{"compound": "Fddd TiSi2(010) on I4/mcm CuAl2(110)", "method": "r2SCAN+rVV10", "interface separation energy [J/m2]": 2.69, "shortest distance across the interface [Å]": 2.20, "contact potential difference Φ(TiSi2) − Φ(CuAl2) [eV]": 0.141}
{"compound": "bilayer InSiS3", "method": "r2SCAN+rVV10", "remark": "this method failed a lab check: work of separation", "separation work [J/m2]": 0.241}
{"compound": "Pm-3m Ca3PN(110) on P4mm BaTiO3(100), fit 2", "method": "r2SCAN+rVV10 with HSE06 band edges", "ΔEv (Ca3PN relative to BaTiO3) [eV]": 2.81, "ΔEc (Ca3PN relative to BaTiO3) [eV]": 1.14}
{"compound": "PtSi on InGaAs2(110)", "method": "DFT-r2SCAN", "interface energy per unit area [J/m2]": 0.759}
{"compound": "amorphous hafnium oxide with a BiTi overlayer", "method": "DFT-r2SCAN", "remark": "a learned potential made the glass; this method failed a lab check: effective work function on HfO₂", "Φm,eff [eV]": 3.71}
{"compound": "tetragonal diiron boride (101) grown on rhombohedral magnesium cyanamide (01-12)", "method": "r2SCAN+rVV10", "remark": "this method failed a lab check: work of separation", "interface separation energy [J/m2]": 1.09}
{"compound": "cubic lanthanum nitride (100) with a cubic strontium manganite (100) overlayer", "method": "r2SCAN+rVV10 with HSE06 band edges", "ΔEv (SrMnO3 relative to LaN) [eV]": -1.26, "ΔEc (SrMnO3 relative to LaN) [eV]": 0.0455}
{"compound": "F-43m SiC(100) on Fd-3m Ge(100), fit 2", "method": "r2SCAN+rVV10 with HSE06 band edges", "ΔEv (SiC relative to Ge) [eV]": -1.79, "ΔEc (SiC relative to Ge) [eV]": -0.232}
{"compound": "tetragonal calcium peroxide (001) grown on orthorhombic strontium zinc oxide (100), lattice match 2", "method": "r2SCAN+rVV10", "interface separation energy [J/m2]": 0.655, "shortest distance across the interface [Å]": 2.12, "interfacial dipole energy [eV]": -0.0671}
{"compound": "amorphous hafnium oxide with a GaNb overlayer", "method": "r2SCAN with HSE06 band edges", "remark": "a learned potential made the glass; doubtful", "hole injection barrier [eV]": 3.81}
{"compound": "R-3m CdCN2(11-20) on P4mm BaTiO3(110)", "method": "r2SCAN+rVV10 with HSE06 band edges", "ΔEv (CdCN2 relative to BaTiO3) [eV]": 1.20, "ΔEc (CdCN2 relative to BaTiO3) [eV]": 1.52}
{"compound": "Nb on amorphous ZrO2", "method": "DFT-r2SCAN", "remark": "a learned potential made the glass; this method failed a lab check: effective work function on HfO₂", "Φm,eff [eV]": 3.89}
{"compound": "CaCu5-type YCo5(0001) grown on hexagonal vanadium aluminum carbide (0001)", "method": "r2SCAN+rVV10", "interface separation energy [J/m2]": 5.46, "shortest distance across the interface [Å]": 2.48, "contact potential difference Φ(YCo5) − Φ(V2AlC) [eV]": -0.483}
{"compound": "trigonal Ag2BaS2(0001) grown on rhombohedral Bi2Te2Se(0001)", "method": "r2SCAN+rVV10", "interface separation energy [J/m2]": 0.527, "shortest distance across the interface [Å]": 2.85, "interfacial dipole energy [eV]": 0.488}
{"compound": "P-3m1 BaMg2As2(0001) on P63mc ZnO(11-20)", "method": "r2SCAN+rVV10 with HSE06 band edges", "ΔEv (BaMg2As2 relative to ZnO) [eV]": 1.73, "ΔEc (BaMg2As2 relative to ZnO) [eV]": 0.778}
{"compound": "cubic LaNi2(100) grown on trigonal calcium metaantimonate (10-12)", "method": "r2SCAN+rVV10", "shortest distance across the interface [Å]": 2.00, "interfacial dipole energy [eV]": -1.17}